First-principles data

non-crystalline InGaZnO4 formed by cooling at 270 kelvin per picosecond, Ga atom (bonded to 4 O; 3.24 Å from the defect) at interstitial H (charge -1; as H on metal; nearest metals Ga at 1.7 Å, Zn at 1.8 Å, Zn at 2.6 Å, In at 3.0 Å and Ga at 3.1 Å)
functional: r²SCAN
remark: not checked against measurements; a learned potential made the glass; usually not the lowest form at this charge; without the cell's charged background, about 0.2 eV higher per unit of positive charge; with the core hole its sign may differ
Ga 1s binding energy shift in the initial-state approximation, relative to the Ga mean in the pristine film: -0.15 eV
initial-state Ga 1s core-level binding energy shift relative to the same atom in the defect-free structure: -0.02 eV